## La6Ru6Zn2Cd (Immm, orthorhombic)
BEEF-vdW results
remark: doubtful: it includes the strain energy of another functional's geometry
alloy formation enthalpy from the Immm parent compounds La2Ru2Zn and La2Ru2Cd: 4.735 meV atom⁻¹